Computed values

4H-carborundum, sodium interstitial, 4H structure, charge state +1, orientationally averaged, electron-phonon scattering not included | r2SCAN + T-matrix and Boltzmann transport (remark: this method missed its lab check on dopants that give free carriers; the defect's scattering is probably a little low) | lattice thermal conductivity at 300 K for a defect concentration of 1 × 10¹⁷ cm⁻³ 428 W m-1 K-1 | phonon thermal conductivity at 300 K and a defect density of 1 × 10¹⁸ cm⁻³ 425 W m-1 K-1 | κ_lat(300 K) at a defect concentration of 1×10¹⁹ cm⁻³ 399 W m-1 K-1 | phononic thermal conductivity at 300 K with 1 × 10²⁰ defects per cubic centimeter 293 W m-1 K-1 | κ_L at 300 K with 1 × 10²¹ defects/cm³ 146 W m-1 K-1